Simulation summary

formula  method  result
film of W (110) on W2C (101) (ζ-Fe2N type)  r2SCAN+rVV10  work of separation 5.03 J/m²; work of adhesion (at most twice the metal's surface energy) 5.03 J/m²; contact angle 73.4 degrees; spacing 1.52 Å
P4/mbm Hf3Ge2(110) on Fm-3m Cu(110), fit 3  r2SCAN+rVV10  work of separation 3.70 J/m²; shortest distance across 2.40 Å; contact potential -0.142 eV
CdSe/Hg0.125Zn0.5625Cd0.3125Se0.8125Te0.1875 on Zn0.125Cd0.875Se(001)  HSE06 + SOC  electron barrier from the first layer into the second 0.193 eV; hole barrier from the first layer into the second -0.317 eV; calculated first layer's gap 1.37 eV; calculated second layer's gap 1.25 eV
spinel MgSc2S4 (100) on a trirutile MgSb2O6 (001) substrate  r2SCAN+rVV10 with HSE06 band edges  valence offset (film less substrate) 1.30 eV; conduction offset (film less substrate) 0.632 eV